{"compound": "Li3InU3Se8", "space_group": "R-3m, rhombohedral", "method": "DFT-r2SCAN", "magnitude of ms(U) with SOC [Bohr magnetons]": 2.30, "net spin magnetic moment including spin–orbit interaction [μB per formula unit]": 7.60}
{"compound": "Cu2CoSn3S8", "space_group": "R-3m, rhombohedral", "method": "DFT-r2SCAN", "magnitude of ms(Co) with SOC [Bohr magnetons]": 1.20, "net spin magnetic moment including spin–orbit interaction [μB per formula unit]": 1.00}
{"compound": "NiRhPtGa", "space_group": "I-4m2", "method": "DFT-r2SCAN", "magnitude of ms(Ni) with SOC [Bohr magnetons]": 0.99, "magnitude of ms(Rh) with SOC [Bohr magnetons]": 0.41, "magnitude of ms(Pt) with SOC [Bohr magnetons]": 0.17, "net spin magnetic moment including spin–orbit interaction [μB per formula unit]": 1.48}
{"compound": "Co8Sn", "space_group": "I4/mmm, tetragonal", "method": "DFT-r2SCAN", "magnitude of ms(Co) with SOC [Bohr magnetons]": 1.90, "net spin magnetic moment including spin–orbit interaction [μB per formula unit]": 14.27}
{"compound": "Ac2MnSbS6", "space_group": "P21/c, monoclinic", "method": "DFT-r2SCAN", "magnitude of ms(Mn) with SOC [Bohr magnetons]": 4.02, "net spin magnetic moment including spin–orbit interaction [μB per formula unit]": 4.03}
{"compound": "Tl4CeBi3Se8", "space_group": "R-3m", "method": "r2SCAN+rVV10", "magnitude of ms(Ce) with SOC [Bohr magnetons]": 0.89}
{"compound": "PuTcB4", "space_group": "Pbam", "method": "DFT-r2SCAN", "magnitude of ms(Pu) with SOC [Bohr magnetons]": 3.91}
{"compound": "FeTa3(PO4)6", "space_group": "R3, rhombohedral", "method": "r2SCAN+U", "magnitude of ms(Fe) with SOC [Bohr magnetons]": 4.11, "net spin magnetic moment including spin–orbit interaction [μB per formula unit]": 5.00}